First-principles data

Tm8Ir3Au5 (space group Pm-3m)
functional: r2SCAN
remark: 4f moments left out
net magnetic moment μ: 0.00 μB per atom

Ti3Re3Si2B (space group Pm)
functional: r2SCAN
net magnetic moment μ: 0.00 μB per atom

NaCuAl2Te4 (space group I-42m)
functional: HSEsol
calculated bandgap: 1.68 eV

Mn2Pt (space group I4/mmm)
functional: r2SCAN
enthalpy of formation: -0.53 eV atom⁻¹

K2MgPdF6 (space group P4/mmm)
functional: r2SCAN
enthalpy of formation: -2.82 eV atom⁻¹

LiScS2 (space group R-3m)
functional: r2SCAN
calculated min. direct gap: 2.79 eV

B3AsO6 (space group P31m)
functional: r²SCAN+rVV10
modulus of rigidity (G): 36 GPa
elastic modulus (E): 90 GPa

Os5ZnB4 (space group P-6m2)
functional: PBE
mass density: 15.62 g/cm³
formation energy with respect to competing phases: 52 meV per atom
energy of cohesion: 6.95 eV atom⁻¹
Fermi-level density of states: 0.39 per eV per atom

Mn4SbI5 (space group P-1)
functional: r²SCAN+U
enthalpy of formation: -0.64 eV atom⁻¹

LuBiV2O8 (space group I-4m2)
functional: r²SCAN+rVV10
calculated bandgap: 2.87 eV

KNi2AlO6 (space group R-3)
functional: r²SCAN+rVV10
bulk modulus B0: 80 GPa

Sr2MnZn2Sb2O2 (space group I4/mmm)
functional: r2SCAN
net magnetic moment μ: 0.00 μB per atom